Computed values

Q: What does DFT (PBEsol) give for IrCo₂Pt (C2/m, no. 12) (-1% biaxial strain in the (001) plane)?
A: The computed electronic band gap is 0.0 eV.

Q: What does PW91 give for RhCo₄Ni (Cm, no. 8)?
A: The magnetization M is 1.4 μB/atom.

Experimentally, CdS (sphalerite, F-43m) at ambient pressure has a band gap of 2.42 eV (298 K).
Task: estimate the WC result for CdS (P63mc) (at 1.5 GPa).
Answer: computed min. direct gap 0.961 eV

Task: estimate the WC result for HfGeSiS₆ (P2, no. 3).
Answer: computed min. direct gap 1.450 eV